First-principles data

formula	space group	functional	arithmetic mean of the Voigt and Reuss shear moduli [GPa]	E_VRH [GPa]	C11 [GPa]	C12 [GPa]	C13 [GPa]
SiGe	P-3m1	DFT (PBEsol)	55.71	136.3	164.2	48.18	33.04